## a-InGaZnO (In:Ga:Zn = 3:1:1), O atom (bonded to 2 In and 1 Zn; to 3 In and 1 Zn without the defect; 1.45 Å from the defect) at interstitial H (charge +1; as a hydroxyl; nearest metals In at 2.5 Å, Ga at 2.6 Å, Zn at 2.6 Å, In at 2.6 Å and In at 2.7 Å)
LAK on r²SCAN geometries results
remark: such values missed their lab check; a learned potential made the glass
electric quadrupole coupling constant C_Q of the O-17 nucleus: 2.94 MHz

## a single Ir adatom on Ti(0001) under 3% of biaxial tension
transition-state theory on r²SCAN+rVV10 with PBEsol's prefactor results
remark: not checked against measurements; the program warned about an electronic state; the prefactor is assumed, and may be tenfold off
rate per path of the adatom exchange mechanism with a surface-layer atom at 25 °C: 0.00012 s⁻¹
rate per path of the adatom exchange mechanism with a surface-layer atom at 100 °C: 0.23 s⁻¹
rate per path of the adatom exchange mechanism with a surface-layer atom at 250 °C: 1200 s⁻¹

## Al₂O₃ film on the As-terminated In₀.₅Ga₀.₅As(001) substrate, Al atom (bonded to 1 F at 1.78 Å and 4 O at 1.79 to 2.04 Å; bonded to the added F; 2.8 Å into the amorphous Al2O3 from the interface) at a regular As-As bond with added F (charge -1; 0.2 Å into the In0.5Ga0.5As from the interface) in a stack
r²SCAN ΔSCF on HSE06 geometries results
remark: atoms' shifts narrowly missed their lab check; one small model of the interface; the alloy is an ordered stand-in; the passivant doesn't stay bonded at the defect; the frozen core made Al's shifts 12% off in test molecules
defect-induced shift in the Al 2p binding energy of the same atom: -0.41 eV

## H loss from adsorbed CH₃OH to give CH₂OH* and H* on Mo(321) after preadsorption of 2.4 C5H5 per nm², slab area 1.67 × 10⁻¹⁴ cm² per cell
r²SCAN+rVV10//rev-vdW-DF2 results
remark: the same calculation in rev-vdW-DF2 missed its lab check on clean surfaces' barriers; the layer has a lower arrangement that the search missed
energy barrier for the surface reaction from the adsorbed initial state: 0.77 eV
reverse barrier referenced to the products adsorbed separately: 1.22 eV

## ferroelectric orthorhombic hafnium oxide, magnesium-fluorine pair (MgHf–FO), minimum-energy configuration at every charge state
DD-r²SCAN results
remark: not checked against measurements
ΔV_rel (q = -1, EF = EV): 0.8 Å3
defect relaxation volume in charge state -1 at EF = E_CBM: -1.1 Å3
gradient of formation energy against tensile biaxial strain, (001) plane, charge -1, p-type limit (EF at VBM): 18 meV/%
strain derivative of the defect formation energy under uniaxial tension along [100], charge state -1, Fermi level at the VBM: 20 meV/%

## fourth transition state in the aqueous cleavage of the Si-O bond of Si(OSiH₃)F₂-OSiH₃ (a cluster model of SiO₂) by HF₂⁻, 2 further explicit waters, etchant at 1 mol/L, associative path; at this point: Si-O breaks
ωB97M-V/SMD//B3LYP-D4 results
Si–O(leaving group) Wiberg bond index: 0.06
IAO atomic charge at the Si centre: 2.03 e
leaving-oxygen IAO charge: -0.91 e

## a-InGaZnO (In:Ga:Zn = 1:2:1), O atom (bonded to 1 In and 2 Zn; to 1 In, 1 Ga and 2 Zn without the defect; 2.30 Å from the defect) at an O vacancy (charge +2; the missing O was bonded to 1 In, 1 Ga and 1 Zn; nearest metals In at 2.1 Å, Zn at 2.3 Å, Ga at 2.6 Å, Ga at 3.7 Å and Ga at 3.9 Å)
LAK on r²SCAN geometries results
remark: such values missed their lab check; a learned potential made the glass
electric quadrupole coupling constant C_Q of the O-17 nucleus: 6.04 MHz

## 2H-WS₂:Os (P63/mmc, [Os] = 7.7×10²⁰ cm⁻³, 4.17% of W sites), bulk layered, fixed cell of the undoped crystal (r2SCAN+rVV10), periodic neutral dopants, C2v site, SOC excluded
HSE06 on r²SCAN+rVV10 geometries results
remark: not checked against measurements
change in energy on doping of the lowest level arising from the conduction band edge splitting: -0.237 eV
spectral weight (split conduction band edge, lowest level): 14 %
shift of the second-lowest split CBM level upon doping: -0.158 eV
spectral weight of the second-lowest sublevel of the split CBM: 12 %
doping-induced shift of the third-lowest CBM sublevel: -0.026 eV
spectral weight of the third-lowest split conduction-band-edge level: 39 %

## the aqueous cleavage of the Zn-Se bond of Zn(OH)(H2O)2-SeH (a cluster model of ZnSe) by H3PO4, 3 further explicit waters, etchant at 1 mol/L, a path on which the metal first binds the new group
PBE0-D3(BJ)/SMD//B3LYP-D4 results
remark: this method missed its lab check; the change with temperature is unreliable; the metal has fewer neighbors than in many solids, so may react far more easily than its film; the metal may hold too few waters; ωB97M-V's barriers on metals are below measured ones
log10 of the reaction rate per bond in 1/s from the Eyring equation at 80 °C with 1 M etchant: 4.4
log10 of the reaction rate per bond in 1/s from the Eyring equation at 160 °C with 1 M etchant: 6.1

## 4H-silicon carbide (No. 186), scandium-arsenic pair (ScSi–AsSi), hk configuration on Si sites, total magnetic moment 1 μ_B for q = +1 and 0 μ_B for q = 0
HSE06 hybrid DFT results
remark: such barriers missed their lab check, and real ones can be far lower
classical hole capture barrier at charge 0 from the configuration coordinate diagram: 0.02 eV
Marcus barrier for hole capture in charge state 0: 0.02 eV

## antiferrodistortive strontium titanate, rhodium substituting for titanium (RhTi), M_tot = 3 μ_B at q = +2, M_tot = 2 μ_B at q = +1
DD-r²SCAN results
remark: depends on the cell's size; the host itself traps this carrier about as well; may include a distortion of the host itself
transition level ε(2+/+) measured from the VBM: 0.74 eV
transition level ε(2+/+) measured down from the CBM: 3.01 eV

## gas-phase silylation Co(EtCp)2 + SiH4 → Co(EtCp)(SiH3) + EtCpH, EtCpH: 1-ethylcyclopentadiene
ωB97X-D3(BJ) results
r_Co–Si (new bond in product 1): 2.37 Å
Co–Si Mayer bond order in the first product (new bond): 0.95
Hirshfeld atomic charge of cobalt in product 1: 0.24 e
d(H–C) of the new bond in the second product: 1.11 Å
H-C Mayer BO (bond formed, product 2): 0.92

## NH₃* + Br* -> NH₂* + HBr* step on the Si-terminated Mo₅Si₃(110) slab
harmonic transition-state theory on optB88-vdW//rev-vdW-DF2 results
remark: the same calculation in rev-vdW-DF2 missed its lab check on barriers
log₁₀(k1/s⁻¹), forward step, per site with θ = 1 for each adsorbed reactant, T = 200 °C: -3.4
log₁₀(k1/s⁻¹), forward step, per site with θ = 1 for each adsorbed reactant, T = 300 °C: -0.6
log₁₀(k1/s⁻¹), forward step, per site with θ = 1 for each adsorbed reactant, T = 400 °C: 1.3
base-10 logarithm of the per-site reverse rate constant in s⁻¹ at 300 °C and unit coverages: 8.0

## a single Ru adatom at an A step (with a square microfacet) of Hf(0001)
transition-state theory on RPBE with PBEsol's prefactor results
remark: the same calculation in r2SCAN+rVV10 missed its lab check on barriers; the program warned about an electronic state; the slab's magnetism may be an artefact; the prefactor is assumed, and may be tenfold off
step-down hop rate per path at 25 °C: 2.8 s⁻¹
step-down hop rate per path at 100 °C: 730 s⁻¹
step-down hop rate per path at 250 °C: 430000 s⁻¹
step-down hop rate per path at 400 °C: 1.4e+07 s⁻¹

## an N dangling bond (backed by two Si) with Se in place of the N near the interface of Si3N4 on the polar faces of Al0.25Ga0.75N, 3.3 Å into the amorphous Si3N4 from interface 1, the metal face, (0001), of Al0.25Ga0.75N against Si3N4
TASK results
remark: one site in one model; one charge is only metastable; the glass itself may hold the carrier; involves a charge at which the stack's own anions bond to each other; the carrier is trapped on other atoms nearby; the same calculation in HSE06 missed its lab check
(+2/+1) charge transition level above the VBM of Al₀.₂₅Ga₀.₇₅N: 0.40 eV
(+2/0) charge transition level above the VBM of Al₀.₂₅Ga₀.₇₅N: 0.41 eV

## the gas-phase dissociation La(NCO)3⁻ → La(NCO)2 + NCO⁻
ωB97M-V//ωB97X-D3(BJ) results
remark: not checked against measurements
ΔE_diss(0 K): 3.31 eV

## the transition state for diffusion of O into the Ni-terminated δ-Ni2Si(100) surface, axes b < a < c, 1.9 O atoms/nm², between its most stable site on the surface and that up to 2.15 Å deep
rev-vdW-DF2 results
maximum atomic displacement d_max in the host: 0.42 Å
strain energy in the host matrix: 0.78 eV

## the aqueous cleavage of the Si-Si bond of SiF3-SiH2BH3⁻ (a cluster model of boron-doped silicon) by F⁻, 3 further explicit waters, etchant at 1 mol/L, associative path
B3LYP-D4/C-PCM results
remark: this method missed its lab check; continuum solvation is poor at so high a charge; a lower path may exist
rise in G at 25 °C evaluated between the same two points as the ωB97M-V barrier: 160.3 kJ/mol

## B diffusion along the (11-24)[1-100] symmetric tilt grain boundary in hcp Ru
GGA-PBEsol results
remark: the same calculation in r2SCAN missed its lab check
migration activation energy Em of the B interstitial along [11̄00]: 2.75 eV
migration activation energy Em of the B interstitial along [224̄3̄]: 2.21 eV

## HfZrO4 (Pc), La on Zr's site next to Y on Hf's site, polar orthorhombic phase, Hf and Zr in alternate (001) planes, charge 0, atom: Y with 7 O at 2.20 to 2.34 Å, part of the defect
PBEsol ΔSCF on r²SCAN geometries results
remark: such values missed their lab check, which had only other elements
Y 3d core-level shift with respect to Y_Hf in the -1 charge state: 0.20 eV

## molybdenum disilicide (No. 180), C40 structure, uniaxial tension along [21̄1̄0], all other stress components relaxed
RPBE results
remark: the same calculation in r2SCAN missed its lab check; treated as a metal, though r2SCAN gives it a small gap
ideal tensile strength (ITS, first local maximum in true stress): 27.8 GPa

## amorphous In-Ga mixed oxide with a molar In-to-Ga ratio of 1:2, O atom (bonded to 2 In and 1 Ga; 2.61 Å from the defect) at an O vacancy holding one H (charge +1; as H on metal; the missing O was bonded to 2 Ga; nearest metals Ga at 1.8 Å, Ga at 2.0 Å, Ga at 2.7 Å, In at 3.3 Å and In at 3.6 Å)
r2SCAN meta-GGA results
remark: not checked against measurements; a learned potential made the glass; without the cell's charged background, about 0.2 eV higher per unit of positive charge; with the core hole its sign may differ
O 1s binding energy shift in the initial-state approximation, relative to the O mean in the pristine film: 0.01 eV
initial-state chemical shift of the O 1s XPS binding energy from the same atom's defect-free value: 0.35 eV

## sapphire (alumina), rhodium interstitial defect (Rhᵢ), charge +1, spin 1, about S6 symmetry, nucleus: Al with 6 O at 1.82 to 2.09 Å and 1 Rh at 2.24 Å, 2.24 Å from the atom with the most spin, mean of 2 alike
HSE06 hybrid DFT results
quadrupole coupling constant CQ(²⁷Al): -5.55 MHz
EFG asymmetry parameter η: 0.00
atomic spin population (Voronoi partitioning): -0.012 electrons
spin-up minus spin-down s occupation in the atom's PAW sphere: -0.004 electrons
p-orbital spin population in the atom's PAW sphere: -0.005 electrons
d-orbital spin population in the atom's PAW sphere: -0.002 electrons

## isolated slab of 6 cation layers cleaved from bulk rutile SnO₂ (P42/mnm) along the (100) plane, 2 × (one O → 2 F) per face, 2×1 cell, 30 Å²
r²SCAN+rVV10 results
remark: not checked against measurements
E_surf (mean of both faces, relative to the crystal and free HF and H2O at 0 K): -0.18 J/m^2
excess energy over bulk rutile (P42/mnm) and free HF and H₂O at 0 K: -56.5 meV per cation
substitution energy per O replaced with 2 F, relative to the clean slab, with HF as reactant and H₂O as by-product (negative if exothermic): -1.765 eV
abs. face-to-face vacuum-level offset: 0.00 eV
change in ionization potential relative to the bare film (from the bulk VBM, averaged over both surfaces): 1.45 eV